First-principles data

According to PET-OMat-S (machine-learned potential), TaZrHfTe4Se2 [Cm, #8] (remark: doubtful: it includes the strain energy of another functional's geometry) has a formation enthalpy of -0.8 eV atom⁻¹.
At the DD-r2SCANH level, the Al_As^0 defect (site 2 of 2) in ordered AlP0.25As0.75 [I-42m, #121] (simulation box of 64 atoms) shows a total magnetic moment per cell of 2 μB and a max. atomic spin moment m_s of 0.216 μB.
According to PBEsol, the (100) surface of SrFe2NAs [Cmcm] (5.8 Å film) has a net magnetic moment μ of 0.3 μ_B/atom.
At the HSEsol level, PbGaIO6 (11-20) [P312, #149] (thickness t = 7.8 Å) shows a calculated bandgap of 3.4 eV.
According to PBEsol, Fe2CoAl [F-43m] has a formation enthalpy of -0.3 eV atom⁻¹.
According to HSE06, the Si_P defect (next to 4 In) in ordered In0.8Ga0.2P0.8As0.2 [I-4m2, #119] (1 in every 12 substituted) has a calculated largest spacing between adjacent energy levels near the Fermi level of 1.046 eV and a calculated energy separation between the highest filled and lowest empty states of 0.000 eV.
According to BLYP, the Pt_Rh defect (next to 3 Ge and 8 Zn) in ordered RhZn2Ge0.5Si0.5 [P-6m2, #187] (1 in every 8 substituted) (remark: doubtful: it includes the strain energy of another functional's geometry) has a substitutional energy of 0.1 eV.
According to LDA, intermetallic ScZrIn (100) [I4mm, #107] (thickness t = 8.2 Å) (remark: doubtful: it includes the strain energy of another functional's geometry) has a surface energy σ of 1.8 J/m2.
At the HSE06 level, NiS6F2 [C2/m, #12] (remark: not the ground state) shows a calculated largest spacing between adjacent energy levels near the Fermi level of 2.320 eV, a calculated energy separation between the highest filled and lowest empty states of 2.320 eV and a max. atomic spin moment m_s of 1.720 μB.
According to r2SCAN, a neutral H interstitial in Sc2HfRu3 [P4/mmm] (24-atom cell, from the pure elements) has an energy of formation of -0.8 eV.
According to rev-vdW-DF2, intermetallic ZrPd2Cu (100) [Pmmn, #59] (thickness t = 4.6 Å) has an electronic DOS in a window of about ±0.2 eV centered on the Fermi energy of 0.497 states/eV per atom.
At the HISS+SOC level, the strontium lead selenide SrPbSe2 [P4/mmm, #123] shows a calculated bandgap of 0.6 eV.
At the PBEsol level, the V_Pt^0 defect (site 1 of 4) in intermetallic Ti2Pt9Zn [P4/mmm, #123] (24-site supercell, all Δμ = 0 relative to the elemental phases) shows an energy of formation of 1.9 eV.
At the HSE06 level, the (11-20) surface plane of indium manganese vanadium fluoride InMnVF6 [P312, #149] (thickness t = 5.5 Å) shows a max. atomic spin moment m_s of 4.333 μB.
At the HSE06 level, a neutral Br-on-Sb antisite in Ca3SbBr3 [Pm-3m] (28-atom cell) shows a calculated largest spacing between adjacent energy levels near the Fermi level of 2.692 eV and a calculated energy separation between the highest filled and lowest empty states of 0.000 eV.
According to PBEsol, the Sc_i^0 defect in magnesium yttrium scandium oxide MgYSc2O [P4/mmm, #123] (simulation box of 30 atoms) has an electronic DOS in a window of about ±0.4 eV centered on the Fermi energy of 0.827 states/eV per atom.
At the PBEsol level, Se substituting for Sb (site 2 of 2) in B6P3AsSb2 [Cm] (1 in 12) shows a calculated energy separation between the highest filled and lowest empty states of 0.000 eV.
According to PBEsol, intermetallic Ni2CuAl3 (110) [P4/mmm, #123] (thickness t = 4.1 Å) has a work function φ of 4.8 eV.
At the HSE06 level, the (001) surface plane of tantalum vanadium germanide TaV2Ge6 [C222, #21] (thickness t = 6.6 Å) shows a net magnetic moment μ of 0.6 μ_B/atom.
At the TPSSh level, Fe substituting for Tc in LiCa2TcH6 [Fm-3m] (1 in 4) shows a calculated largest spacing between adjacent energy levels near the Fermi level of 1.672 eV, a calculated energy separation between the highest filled and lowest empty states of 0.000 eV, a total magnetic moment per cell of 1 μB and a max. atomic spin moment m_s of 0.852 μB.
According to PBEsol, CsBeF3 [P212121] has a modulus of rigidity (Hill average) of 7.45 GPa, an E_VRH of 19.40 GPa, a ν_VRH of 0.303, a longitudinal wave velocity of the polycrystalline aggregate of 2.714 km/s and a speed of sound (shear waves, polycrystal) of 1.444 km/s.
At the HSE06 level, the Pt_Ge defect in post-perovskite MgGeO3 [Cmcm, #63] (1 in every 6 substituted) shows a substitutional energy of 3.4 eV.
According to PET-OMAD-S (machine-learned potential), the V_Pd^0 defect (site 1 of 5) in intermetallic MgTiPd14 [P4/mmm, #123] (32-site supercell, all Δμ = 0 relative to the elemental phases) has an energy of formation of 1.3 eV.
At the PBEsol level, the yttrium nickel gallium silicide Y3NiGa3Si2 [P31m, #157] shows an electronic DOS in a window of about ±0.4 eV centered on the Fermi energy of 0.425 states/eV per atom.
At the optPBE-vdW level, intermetallic Zr6InBi [Pm-3, #200] shows an electronic DOS in a window of about ±0.4 eV centered on the Fermi energy of 1.286 states/eV per atom.
At the HSE06 level, the In_Mg defect in ordered Mg0.5Zn0.5SnAs2 [I-4, #82] (1 in every 5 substituted) (remark: doubtful) shows a substitutional energy of 1.1 eV.
According to HSE06, Ta8W [I4/mmm] has an electronic DOS in a window of about ±0.4 eV centered on the Fermi energy of 0.983 states/eV per atom.
According to PBEsol, the (001) surface of PtO2 [Pa-3] (9.8 Å film) has a work function φ of 6.3 eV.
At the r2SCAN+D3(BJ)+SOC level, intermetallic Au3In2Bi2 [C2/m, #12] (remark: doubtful: it includes the strain energy of another functional's geometry) shows a formation enthalpy of 0.0 eV atom⁻¹.
According to v2-sregTM, intermetallic ZrRuCoGa (110) [F-43m, #216] (thickness t = 10.8 Å) has a work function φ of 4.2 eV.
At the HSE06 level, the (010) surface of SrHN [Pnma] (7.8 Å film) shows a calculated bandgap of 2.2 eV.
At the PET-MAD-S 1.6+D3(BJ) (machine-learned potential) level, Al2S2Se [C2/m, #12] shows a lowest q = 0 optical phonon frequency ν_opt (minus sign if imaginary) of 52.70 1/cm.